{"compound": "Y4N2STeSe", "space_group": "P-1", "system": "P-1 order with 80% unlike pairs", "method": "vdW-DF3-opt2", "direction-averaged hole mass mh (harmonic mean) [m0]": 0.470}
{"compound": "Ca₂Nb₂O₇", "space_group": "No. 12", "method": "GGA-PBEsol", "remark": "doubtful", "direction-averaged hole mass mh (harmonic mean) [m0]": 1.772}
{"compound": "RbHgTlCl₆", "space_group": "No. 149", "method": "r2SCAN meta-GGA", "remark": "doubtful", "direction-averaged hole mass mh (harmonic mean) [m0]": 4.235}
{"compound": "FeNb2S6", "space_group": "Cm", "system": "+0.8% uniaxial strain along [010]", "method": "r²SCAN+D3(BJ)", "remark": "doubtful", "direction-averaged hole mass mh (harmonic mean) [m0]": 2.272}
{"compound": "C₂N₂O₂Se", "space_group": "No. 62", "system": "at 1 GPa", "method": "r²SCAN+D3(BJ)", "remark": "doubtful", "direction-averaged hole mass mh (harmonic mean) [m0]": 4.686}
{"compound": "Ba₂MnB₂O₆", "space_group": "No. 12", "system": "spins ferromagnetic", "method": "SCAN", "remark": "doubtful", "direction-averaged hole mass mh (harmonic mean) [m0]": 1.888}
{"compound": "NaIn₃Sb₂Te₂", "space_group": "No. 115", "method": "r2SCAN meta-GGA", "direction-averaged hole mass mh (harmonic mean) [m0]": 0.190}
{"compound": "IrAuS4", "space_group": "P2/m", "method": "TASK", "direction-averaged hole mass mh (harmonic mean) [m0]": 0.593}
{"compound": "KRuAlH₆", "space_group": "No. 149", "method": "GGA-PBEsol", "remark": "doubtful", "direction-averaged hole mass mh (harmonic mean) [m0]": 3.545}
{"compound": "Cs₂TeCl₄Br₂", "space_group": "No. 139", "method": "r2SCAN meta-GGA", "direction-averaged hole mass mh (harmonic mean) [m0]": 1.497}
{"compound": "MgGaSiN₃", "space_group": "No. 9", "method": "mTASK", "remark": "doubtful", "direction-averaged hole mass mh (harmonic mean) [m0]": 1.260}
{"compound": "NaLiZnS2", "space_group": "P3m1", "method": "TASK", "direction-averaged hole mass mh (harmonic mean) [m0]": 0.963}
{"compound": "Na₂ZnSnSe₄", "space_group": "No. 121", "method": "r2SCAN meta-GGA", "direction-averaged hole mass mh (harmonic mean) [m0]": 0.652}
{"compound": "KAgO₂", "space_group": "No. 47", "method": "LDA (VWN)", "direction-averaged hole mass mh (harmonic mean) [m0]": 1.873}
{"compound": "Na₂SnCl₄", "space_group": "No. 65", "system": "on the lattice of Na2SnBr4", "method": "r2SCAN meta-GGA", "direction-averaged hole mass mh (harmonic mean) [m0]": 2.557}
{"compound": "CuAg₃Zn₂Si₂S₈", "space_group": "No. 1", "system": "+1% uniaxial strain along [010]", "method": "GGA-PBEsol", "direction-averaged hole mass mh (harmonic mean) [m0]": 0.730, "strain energy Es [meV per atom]": 0.389, "applied uniaxial stress (σ > 0 for tension) [GPa]": 0.687}
{"compound": "MgY₂SiO₆", "space_group": "No. 148", "method": "r²SCAN+rVV10", "remark": "doubtful", "direction-averaged hole mass mh (harmonic mean) [m0]": 1.958}
{"compound": "PbC₂O₄", "space_group": "No. 15", "method": "rev-vdW-DF2", "direction-averaged hole mass mh (harmonic mean) [m0]": 1.714}
{"compound": "B2PAs", "space_group": "R3m", "system": "+1.2% biaxial strain in the (10-10) plane", "method": "WC", "direction-averaged hole mass mh (harmonic mean) [m0]": 0.258}
{"compound": "Cd₃Mg₃S₄Se₂", "space_group": "No. 12", "method": "MGGAC", "remark": "doubtful", "direction-averaged hole mass mh (harmonic mean) [m0]": 0.708}
{"compound": "KRb₅Ag₂Br₄", "space_group": "No. 12", "method": "HSE06 hybrid DFT", "remark": "doubtful", "direction-averaged hole mass mh (harmonic mean) [m0]": 1.400}
{"compound": "Ag₄Y₃SbO₄S₄", "space_group": "No. 107", "method": "r2SCAN meta-GGA", "remark": "doubtful", "direction-averaged hole mass mh (harmonic mean) [m0]": 1.905}
{"compound": "Y₄Hf₃Zr₃O₁₈", "space_group": "No. 8", "system": "at 2.5 GPa", "method": "r2SCAN meta-GGA", "direction-averaged hole mass mh (harmonic mean) [m0]": 1.324}
{"compound": "ordered GaP₀.₆As₀.₄", "space_group": "No. 5", "system": "-2% biaxial strain in the (010) plane", "method": "r2SCAN meta-GGA", "direction-averaged hole mass mh (harmonic mean) [m0]": 0.199, "strain energy Es [meV per atom]": 7.757, "avg. in-plane stress (+ = tension) [GPa]": -2.976}